cubic niobium metal in Im-3m, dilute limit of In doping
functional: r2SCAN
remark: it replaces Nb
solution energy E_sol (elemental solute reference): -0.36 eV
enthalpy of dissolution per solute atom at saturation: -0.02 eV
volume change ΔV: 2.9 Å³ per solute atom
vacancy–solute binding energy at the most strongly binding neighbor site: 0.39 eV

alpha-tungsten monoboride in I4_1/amd, dilute limit of Rh doping
functional: r2SCAN
remark: it replaces W; with a chemical potential of -0.41 eV for the replaced atom
solution energy E_sol (elemental solute reference): 0.45 eV